Computed values

Formula & Space group & Case & Functional & Remark & Fermi contact term for ⁶⁹Ga [MHz] & Anisotropic part (A∥ − a_iso)/2 of the ⁶⁹Ga hyperfine interaction [MHz] \\
\hline
wurtzite GaN & P63mc & Al on Ga's site next to Li on Ga's site, charge 0, spin 1, about C1 symmetry, nucleus: Ga with 4 N at 1.93 to 1.95 Å, 1.95 Å from the atom with the most spin, the lower in isotropic coupling's size of 2 such & r2SCAN on HSE06 geometries & the isotropic part lacks core polarization; in a test radical the isotropic part was over 25% off the all-electron value & -48.8 & -0.59 \\
beta-gallia & - & (Li_Ga + Fe_Ga) complex, charge -2, spin 5/2, on the Ga site with 6 O at a mean 2.00 Å and the Ga site with 6 O at a mean 2.00 Å, about C1 symmetry, nucleus: Ga with 4 O at 1.79 to 1.88 Å, 3.23 Å from the atom with the most spin & DD-PBE0 on HSE06 geometries & the isotropic part lacks core polarization & 13.8 & 1.20 \\